H_i near a-Al2O3 on β-Ga2O3(-201), d = 4.7 Å from interface 1 into a-Al2O3, bonding: 1 O (q = +1), 2 Al (q = -1) by HSE06 (remark: one site in one model; a metastable level; this method missed its lab check; includes rebonding) => vertical level above valence band of β-Ga2O3 (charge -1 to 0) 1.06 eV, E(q = 0, geometry of q = -1) − E(q = 0, relaxed geometry) 2.34 eV, mass-weighted atomic displacement on charge capture or emission, ΔQ (0/-1) 5.3 amu^½ Å
near-interfacial V_O center in the SiO2 (amorphous)/β-Ga2O3(-201) stack, 1.2 Å into the β-Ga2O3 from interface 2, at a site bonded to 3 Ga + 1 Si by HSE06 (remark: one site in one model; a metastable level; not converged with the cell's size; this method missed its lab check; includes rebonding) => vertical level above valence band of β-Ga2O3 (charge +1 to +2) 0.84 eV, E(q = +2, geometry of q = +1) − E(q = +2, relaxed geometry) 3.03 eV, mass-weighted atomic displacement on charge capture or emission, ΔQ (+2/+1) 6.8 amu^½ Å